Calculated properties

Crystal, Space group, Functional, Calculated energy band gap [eV]
GaCu2PtSc4, R-3m, HSE06, 0.00
ZrSnSSe3, P21/m, r2SCAN+D3(BJ), 0.71